{"formula": "amorphous TaN with one Ta atom replaced by Mg", "case": "site-averaged", "xc": "r²SCAN", "remark": "a learned potential made the glass", "atoms-in-molecules (AIM) charge on Mg [e]": 1.69, "Bader atomic volume of Mg [Å3]": 4.8, "Mg magnetic moment [μ_B]": 0.0, "d_min(Mg–X), X = any neighbouring atom [angstrom]": 2.03}
{"formula": "Si(100)-(2×1), with one Cl on each dimer atom, then modified (Cl replaced by F: 5.1 per nm²)", "case": "recoil ejection of SiF from the surface, kick along the outward normal to the group SiF as a whole, which has 3 Si-Si bonds to the surface and whose Si lies 1.93 Å below the highest atom, 1.18 nm² cell at 0 K", "xc": "r2SCAN molecular dynamics", "remark": "not checked against measurements", "estimated outward kinetic energy of the ejected SiF after a recoil of 8.482 eV [eV]": 0.42, "estimated outward kinetic energy of the ejected SiF after a recoil of 9.13 eV [eV]": 1.15}